Simulation summary

Mg(NH$_{2}$)Br (#20) by r²SCAN+rVV10 -> mass per unit volume 2.27 g/cc, decomposition energy (negative if stable) -10 meV atom⁻¹, cohesive energy of the solid 3.51 eV per atom
NiGeAs (Pmn21) by r2SCAN meta-GGA -> mass per unit volume 7.31 g/cc, decomposition energy (negative if stable) 37 meV atom⁻¹, cohesive energy of the solid 3.99 eV per atom, density of states at the Fermi level 0.18 per eV per atom
Fe$_{6}$AlSi (#123) by r2SCAN meta-GGA -> mass per unit volume 6.92 g/cc, decomposition energy (negative if stable) 13 meV atom⁻¹, cohesive energy of the solid 4.71 eV per atom, density of states at the Fermi level 0.63 per eV per atom
BaTa2O3(AsO4)2 (R-3m) by r2SCAN meta-GGA -> mass per unit volume 5.51 g/cc, decomposition energy (negative if stable) -1 meV atom⁻¹, cohesive energy of the solid 5.87 eV per atom
Fr$_{9}$Mn$_{2}$O$_{2}$F$_{9}$ (#44) by r²SCAN+U -> mass per unit volume 7.31 g/cc, decomposition energy (negative if stable) 104 meV atom⁻¹
Ti$_{2}$Be$_{3}$Ga (#166), spin-restricted by r2SCAN meta-GGA -> mass per unit volume 4.44 g/cc, cohesive energy of the solid 4.23 eV per atom, density of states at the Fermi level 0.85 per eV per atom
Ta$_{5}$Ir$_{3}$C (#193) by r2SCAN meta-GGA -> mass per unit volume 17.96 g/cc, decomposition energy (negative if stable) 46 meV atom⁻¹, cohesive energy of the solid 8.26 eV per atom, density of states at the Fermi level 0.86 per eV per atom
LaCoO$_{3}$ (lanthanum cobaltate) (#55) by r²SCAN+U -> mass per unit volume 6.91 g/cc; vs experiment: LaCoO3 (perovskite, R-3c): density 7.3 g/cm³ (from unit-cell volume)
Li8Al4As (R3m) by DFT (PBE) -> mass per unit volume 1.81 g/cc, cohesive energy of the solid 2.58 eV per atom, density of states at the Fermi level 0.13 per eV per atom
Co$_{3}$CrO$_{8}$H$_{4}$ (#146) by r²SCAN+rVV10 -> mass per unit volume 5.59 g/cc, decomposition energy (negative if stable) 107 meV atom⁻¹, cohesive energy of the solid 4.53 eV per atom
K$_{2}$LiScSb$_{2}$ (#72) by r2SCAN meta-GGA -> mass per unit volume 3.17 g/cc, cohesive energy of the solid 2.94 eV per atom
KV4O2F5 (Pmm2) by r²SCAN+U -> mass per unit volume 4.15 g/cc, decomposition energy (negative if stable) 101 meV atom⁻¹
Li7Al3SiAs (R3m) by DFT (PBE) -> mass per unit volume 1.98 g/cc, decomposition energy (negative if stable) 32 meV atom⁻¹, cohesive energy of the solid 2.77 eV per atom, density of states at the Fermi level 0.16 per eV per atom
Tl$_{2}$Hg$_{3}$S$_{4}$ (#156) by r²SCAN+rVV10 -> mass per unit volume 7.86 g/cc, cohesive energy of the solid 2.38 eV per atom
SrYCuCoO5 (P4mm) by r2SCAN meta-GGA -> mass per unit volume 5.76 g/cc, cohesive energy of the solid 5.48 eV per atom
Sr$_{4}$Mn$_{3}$O$_{9}$ (#107) by r²SCAN+U -> mass per unit volume 5.38 g/cc, decomposition energy (negative if stable) 26 meV atom⁻¹
LiEuAs (P-6m2) by r²SCAN+rVV10 -> mass per unit volume 5.90 g/cc, decomposition energy (negative if stable) 35 meV atom⁻¹, cohesive energy of the solid 3.54 eV per atom, density of states at the Fermi level 0.56 per eV per atom
SrCrF$_{4}$ (#140) by DFT (PBE) -> mass per unit volume 3.91 g/cc, decomposition energy (negative if stable) 52 meV atom⁻¹, cohesive energy of the solid 4.83 eV per atom; vs experiment: SrCrF4 (I-4c2): density 4.11 g/cm³ (direct density measurement)
GdAsSe (#129) by r2SCAN meta-GGA -> mass per unit volume 7.56 g/cc, decomposition energy (negative if stable) 19 meV atom⁻¹, cohesive energy of the solid 4.76 eV per atom, density of states at the Fermi level 0.08 per eV per atom
K2NbVCl6 (C2/m) by r²SCAN+U -> mass per unit volume 2.79 g/cc, decomposition energy (negative if stable) 91 meV atom⁻¹
potassium iron technetium sulfide (KFe2TcS4) (Cm, monoclinic) by r²SCAN+rVV10 -> mass per unit volume 3.22 g/cc, decomposition energy (negative if stable) 140 meV atom⁻¹, cohesive energy of the solid 4.39 eV per atom
Fe$_{2}$Sb$_{2}$O$_{7}$ (#227) by r²SCAN+U -> mass per unit volume 6.02 g/cc, decomposition energy (negative if stable) 122 meV atom⁻¹
ThRu$_{3}$B$_{2}$ (#191) by r2SCAN meta-GGA -> mass per unit volume 11.41 g/cc, decomposition energy (negative if stable) 18 meV atom⁻¹, cohesive energy of the solid 6.75 eV per atom, density of states at the Fermi level 0.64 per eV per atom
RbTbZn$_{2}$S$_{4}$ (#164) by r²SCAN+rVV10 -> mass per unit volume 4.50 g/cc, decomposition energy (negative if stable) 73 meV atom⁻¹